DFT results

According to transition-state theory on optB88-vdW//r²SCAN+rVV10 (no better than guessing on published processes), the initial uptake of tricarbonyl(trimethylenemethane)ruthenium after the inhibitor acetic acid (100 Pa; a layer with a one-molecule gap in each cell wherever it stays, which leaves SiOCH with none) on bare Ru(0001) versus methylated amorphous SiO2 (a model of SiOCH), with 2.8 Si-CH3 and 1.4 OH per nm² (precursor at 10 Pa) (remark: r2SCAN+rVV10 missed its lab check on sticking probabilities; first steps on ideal surfaces, not a film's selectivity; one patch of a glass that a learned potential made; the slab may have a lower form; this approach missed its lab check on selectivity; uptake on Ru(0001) is rough; uptake on SiOCH may be too low) has a log10 of the uptake rate on Ru(0001) over that on SiOCH (150 °C) of -17.2.